Compound	Case	Method	Remark	Result
amorphous indium gallium oxide with an atomic In:Ga ratio of 1:5	O atom (bonded to 3 Ga; to 4 Ga without the defect; 3.33 Å from the defect) at interstitial H (charge +1; as a hydroxyl; nearest metals Ga at 2.5 Å, Ga at 2.6 Å, In at 2.7 Å, Ga at 3.2 Å and Ga at 3.4 Å)	LAK on r²SCAN geometries	such values missed their lab check; a learned potential made the glass; includes a lasting rearrangement of the glass	NQCC C_Q for ¹⁷O 3.26 MHz
amorphous In-Ga-Zn oxide (In:Ga:Zn = 4:1:1)	O atom (bonded to 3 In; to 3 In and 1 Zn without the defect; 2.77 Å from the defect) at two interstitial H from a split H2 (charge 0; as one H on metal and a hydroxyl; the metals nearest to either H are In at 1.8 Å, In at 2.6 Å, In at 2.6 Å, In at 2.6 Å and In at 2.7 Å)	r2SCAN	such values missed their lab check; a learned potential made the glass	NQCC C_Q for ¹⁷O 4.95 MHz; EFG asymmetry parameter η 0.41
amorphous gallium zinc oxide with an atomic Ga:Zn ratio of 1:2	O atom (bonded to 4 Zn; to 3 Zn without the defect; 3.85 Å from the defect) at interstitial H (charge -1; as a hydroxyl; nearest metals Ga at 2.3 Å, Ga at 2.5 Å, Ga at 2.5 Å, Zn at 3.0 Å and Zn at 3.5 Å)	r2SCAN	such values missed their lab check; a learned potential made the glass; metals trap two of the electrons, and in HSE06 such forms are almost never as stable as charge +1	NQCC C_Q for ¹⁷O 1.83 MHz; EFG asymmetry parameter η 0.46
amorphous gallium zinc oxide with an atomic Ga:Zn ratio of 5:1	O atom (bonded to 4 Ga at 1.87 to 2.20 Å), quenched structure 4, no defects	r2SCAN	such values missed their lab check; a learned potential made the glass; the sign means little, as η is near 1	NQCC C_Q for ¹⁷O -3.05 MHz; EFG asymmetry parameter η 0.99
amorphous In-Ga-Zn oxide (In:Ga:Zn = 5:1:3)	O atom (bonded to 2 In and 2 Zn; 3.82 Å from the defect) at an O vacancy holding one H (charge -1; as H on metal; the missing O was bonded to 2 In and 2 Zn; nearest metals In at 1.7 Å, In at 2.0 Å, Zn at 2.3 Å, Zn at 2.9 Å and Ga at 3.6 Å)	r2SCAN	such values missed their lab check; a learned potential made the glass; it may ionize in a larger cell; metals trap two of the electrons, and in HSE06 such forms are almost never as stable as charge +1	NQCC C_Q for ¹⁷O -1.99 MHz; EFG asymmetry parameter η 0.69
amorphous 1:4:1 indium-gallium-zinc oxide	O atom (bonded to 1 In, 1 Ga and 2 Zn; 2.84 Å from the defect) at an O vacancy holding two H (charge 0; as two H on metals; the missing O was bonded to 1 In, 1 Ga and 1 Zn; nearest metals Zn at 2.1 Å, Ga at 2.2 Å, In at 2.6 Å, Ga at 2.8 Å and Zn at 3.1 Å)	LAK on r²SCAN geometries	such values missed their lab check; a learned potential made the glass	NQCC C_Q for ¹⁷O 1.71 MHz
amorphous indium zinc oxide with an atomic In:Zn ratio of 5:1	O atom (bonded to 3 In; to 4 In without the defect; 3.59 Å from the defect) at interstitial H (charge -1; as a hydroxyl; nearest metals In at 2.6 Å, In at 2.7 Å, In at 2.7 Å, In at 3.0 Å and In at 3.1 Å)	HSE06 on r²SCAN geometries	such values missed their lab check; a learned potential made the glass; it may ionize in a larger cell; metals trap two of the electrons, and in HSE06 such forms are almost never as stable as charge +1; includes a lasting rearrangement of the glass	NQCC C_Q for ¹⁷O 5.50 MHz
amorphous indium zinc oxide with an atomic In:Zn ratio of 2:1	O atom (bonded to 3 In; 1.58 Å from the defect) at interstitial H (charge -1; as a hydroxyl; nearest metals In at 2.5 Å, Zn at 2.5 Å, In at 2.6 Å, In at 2.7 Å and In at 3.0 Å)	r2SCAN	such values missed their lab check; a learned potential made the glass; it may ionize in a larger cell; metals trap two of the electrons, and in HSE06 such forms are almost never as stable as charge +1	NQCC C_Q for ¹⁷O 4.52 MHz; EFG asymmetry parameter η 0.49
amorphous 3:1:2 indium-gallium-zinc oxide	O atom (bonded to 3 In and 1 Zn; 3.60 Å from the defect) at interstitial H (charge +1; as a hydroxyl; nearest metals Zn at 2.3 Å, Zn at 2.5 Å, Zn at 2.8 Å, Ga at 3.1 Å and Zn at 3.1 Å)	HSE06 on r²SCAN geometries	such values missed their lab check; a learned potential made the glass	NQCC C_Q for ¹⁷O -3.44 MHz
amorphous 1:3:2 indium-gallium-zinc oxide	O atom (bonded to 1 In and 2 Ga; 3.65 Å from the defect) at an O vacancy with one H 3.6 Å away (charge -1; as H on metal; the missing O was bonded to 1 Ga and 3 Zn; the metals nearest to the vacant site are Zn at 1.2 Å, Ga at 1.6 Å, Zn at 2.4 Å, Ga at 3.0 Å and Ga at 3.5 Å)	LAK on r²SCAN geometries	such values missed their lab check; a learned potential made the glass; metals trap two of the electrons, and in HSE06 such forms are almost never as stable as charge +1	NQCC C_Q for ¹⁷O 5.25 MHz
amorphous indium gallium oxide with an atomic In:Ga ratio of 2:1	O atom (bonded to 3 In and 1 Ga; 3.65 Å from the defect) at interstitial H (charge -1; as H on metal; nearest metals In at 1.8 Å, In at 2.0 Å, Ga at 2.4 Å, Ga at 3.3 Å and Ga at 3.6 Å)	HSE06 on r²SCAN geometries	such values missed their lab check; a learned potential made the glass; usually not the lowest form at this charge	NQCC C_Q for ¹⁷O -0.91 MHz
amorphous 1:2:1 indium-gallium-zinc oxide	O atom (bonded to 1 In, 1 Ga and 1 Zn; 2.78 Å from the defect) at an O vacancy (charge +2; the missing O was bonded to 2 Ga and 1 Zn; nearest metals Ga at 2.5 Å, Zn at 2.7 Å, Ga at 2.7 Å, Ga at 2.9 Å and Ga at 3.1 Å)	r2SCAN	such values missed their lab check; a learned potential made the glass	NQCC C_Q for ¹⁷O 4.42 MHz; EFG asymmetry parameter η 0.27
amorphous 10:1:1 indium-gallium-zinc oxide	O atom (bonded to 4 In; 2.96 Å from the defect) at interstitial H (charge +1; as a hydroxyl; nearest metals Zn at 2.5 Å, In at 2.8 Å, In at 2.9 Å, In at 2.9 Å and In at 3.0 Å)	r2SCAN	such values missed their lab check; a learned potential made the glass	NQCC C_Q for ¹⁷O -2.50 MHz; EFG asymmetry parameter η 0.75
amorphous indium zinc oxide with an atomic In:Zn ratio of 1:2	O atom (bonded to 1 In and 3 Zn; 3.40 Å from the defect) at an O vacancy with one H 2.6 Å away (charge -1; as H on metal; the missing O was bonded to 2 In and 1 Zn; the metals nearest to the vacant site are Zn at 1.7 Å, In at 1.7 Å, In at 1.9 Å, In at 3.2 Å and Zn at 3.7 Å)	HSE06 on r²SCAN geometries	such values missed their lab check; a learned potential made the glass; metals trap two of the electrons, and in HSE06 such forms are almost never as stable as charge +1; the sign means little, as η is near 1	NQCC C_Q for ¹⁷O 2.72 MHz
amorphous 2:1:3 indium-gallium-zinc oxide	O atom (bonded to 2 In and 1 Zn at 1.94 to 2.15 Å), quenched structure 3, no defects	r2SCAN	such values missed their lab check; a learned potential made the glass; the sign means little, as η is near 1	NQCC C_Q for ¹⁷O 2.51 MHz; EFG asymmetry parameter η 0.90
amorphous 1:3:6 indium-gallium-zinc oxide	O atom (bonded to 2 Ga and 1 Zn; 3.81 Å from the defect) at an O vacancy (charge +2; the missing O was bonded to 4 Zn; nearest metals Zn at 2.4 Å, Zn at 2.8 Å, Zn at 3.0 Å, Zn at 3.1 Å and Ga at 3.6 Å)	LAK on r²SCAN geometries	such values missed their lab check; a learned potential made the glass; includes a lasting rearrangement of the glass	NQCC C_Q for ¹⁷O 4.78 MHz